DFT results

* erbium nickel phosphide (ErNi3P2) [P6/mmm, No. 191]: DFT (PBE) lattice constant a 5.170 Å, lattice constant c 3.498 Å
* InAlO3 [R3]: HSE06@PBE theoretical band gap 4.26 eV
* Li4Pd3AuPb4 [C222]: r2SCAN meta-GGA (remark: doubtful: it includes the strain energy of another functional's geometry) formation energy -0.36 eV per atom
* ordered SrSe0.25S0.75 [Pm-3m, No. 221]: DFT (PBEsol) formation energy -2.15 eV per atom
* NaAsSe2 [R-3m, No. 166]: SevenNet-l3i5+D3(BJ) (machine-learned potential) elastic constant C44 21.95 GPa, Poisson's ratio (Hill average) 0.285, longitudinal speed of sound in a polycrystal 4.026 km/s, transverse speed of sound in a polycrystal 2.206 km/s, elastic Debye temperature 258.6 K
* L21 Co2MnSi: DFT (PBE) bulk modulus 220 GPa
* ordered Ge0.125Si0.875 [Pm, No. 6], [010]–[100] shear strain: +3%: PBE0@PBE theoretical smallest direct gap 1.541 eV
* ordered Ga0.5Al0.5N [Cm, No. 8], biaxially strained by +2% in the (100) plane: DFT (PBEsol) energy relative to the unstrained cell 9.672 meV/atom, mean in-plane stress, positive in tension 7.072 GPa
* ordered SnS1.5Se0.5, nanosheet: DFT (PBEsol) (remark: doubtful) electron affinity 5.19 eV
* NbTa3P4 [Pm], +2.4% uniaxial strain along [100]: DFT-LDA density of states within about 0.2 eV of the Fermi level 0.444 states/eV per atom
* orthorhombic perovskite barium metatitanate: GW (G₀W₀@PBE) theoretical band gap 3.73 eV; vs observed: BaTiO3 (tetragonal, P4mm): band gap = 3.26 eV (298 K)
* AlBN2 [P3m1], at 4 GPa: HSE06@PBE theoretical smallest direct gap 6.664 eV
* GeSi2O6 [C2], -3% biaxial strain in the (001) plane: rigid-ion Morse (force field) volume 13.0 Å³ per atom
* In2BAs3 [P3m1, No. 156], uniaxial strain ε = +1% along [0001]: MACE-MPA-0 (machine-learned potential) volume 24.7 Å³ per atom
* yttrium scandium indium nitride (Y3ScIn2N6) [Pmmm, No. 47], biaxially strained by +2% in the (001) plane: HSE06 hybrid DFT theoretical smallest direct gap 1.188 eV
* LiSbTe2 [P-3m1, No. 164], under uniaxial strain of -3% in the [0001] direction, other dimensions fixed: DFT (PBEsol) mean distance to the nearest neighbour 2.953 Å, shortest distance from Sb to its first shell of neighbours 3.059 Å, longest distance from Sb to its first shell of neighbours 3.059 Å